First-principles data

Q: What does r2SCAN+D4 give for magnesium zinc selenide (MgZn₄Se₅) in I-4, tetragonal?
A: The electron band mass is 0.15 m₀.

Q: What does DFT-PBEsol give for Mg3HfTi2Ir3Al3 in Imm2 (remark: doubtful)?
A: The average electronic part of the relative permittivity is 20.13 and the direction-averaged n(0) is 4.487.

Q: What does r2SCAN+rVV10 give for SnMoS₂Se₂ in P-6m2, hexagonal?
A: The cell parameter a is 3.448 Å, the c is 12.55 Å, the D_calc is 5.614 g/cc and the ⟨dNN⟩ is 2.564 Å.

Q: What does DFT-HSE06 give for Sc₂SeTe₂ in R-3m, rhombohedral?
A: The theoretical direct band gap is 1.753 eV.

Q: What does DFT (LDA) give for SnGe₆C in R3m, rhombohedral?
A: The enthalpy of formation is 0.3 eV per atom.

Task: estimate the DFT-r2SCAN result for zirconium niobium carbide (Zr₃Nb₃C₄) in C2, monoclinic.
Answer: theoretical band gap 0.0 eV

Task: estimate the r2SCAN+SOC result for ZrSbSe in Immm, orthorhombic.
Answer: cell volume per atom 24 Å3/atom

Q: What does DFT-HSE06 give for GaSb3As4 in P-3m1?
A: The enthalpy of formation is 0.1 eV per atom.

Q: What does DFT-HSE06 give for MgCdC₂N₄ in R-3m, rhombohedral ((2,2) superlattice)?
A: The theoretical band gap is 4.0 eV.

Q: What does DFT-r2SCAN give for sodium rhodium sulfide (NaRhS₂) in P-3m1, trigonal (ε_[11-20] = +2%, uniaxial)?
A: The cell volume per atom is 18 Å3/atom.

Q: What does PET-OMAD-S (machine-learned potential) give for La₆Cu₃Ni intermetallic in Amm2, orthorhombic?
A: The cell volume per atom is 24 Å3/atom.

Q: What does DFT-HSE06 give for Zn₆S₅Te in Cm, monoclinic (ε_[010] = +2%, uniaxial)?
A: The cell volume per atom is 22 Å3/atom.